Experimentally, GeSe2 (phase not stated) has a refractive index of 2.65 (at 589 nm, least principal value). We ran r2SCAN and r2SCAN+rVV10 on cristobalite-like germanium diselenide [I-42d] and found that its clamped-ion dielectric permittivity ε(∞) is 6.93, its ionic dielectric constant ε_ion is 2.86, its index of refraction is 2.63, its optical birefringence is 0.080, its sub-bandgap reflectance is 0.202 and its αe is 12.8 Å³ per formula unit.
When Bi14O16(SeO4)5 [C2] is calculated with r²SCAN, the phonon frequency ω of the mode with the highest Raman intensity is 818 cm⁻¹, the integrated intensity of the strongest Raman line as a percentage of the total is 9, the absolute Raman scattering efficiency of the strongest line is 210 ×10⁻⁹ per cm per sr, the Raman scattering efficiency integrated over the whole spectrum is 2200 ×10⁻⁹ per cm per sr and the average electronic dielectric constant is 4.87.
When GaTeCl [Pnnm] (at 300 K) is calculated with r2SCAN+rVV10, the median group speed of heat-carrying modes in the direction of best heat conduction is 1.4 km s⁻¹ and the median heat-carrier lifetime in the most thermally conductive direction is 10 ps.
We ran HSE06 + SOC on NbRhSi [Pnma] and found that its electrical conductivity per relaxation time σ/τ of the undoped material at 300 K is 63 ×10¹⁸ per Ω m s, its electrical conductivity per relaxation time σ/τ of the undoped material at 600 K is 65 ×10¹⁸ per Ω m s and its electrical conductivity per relaxation time σ/τ of the undoped material at 900 K is 68 ×10¹⁸ per Ω m s.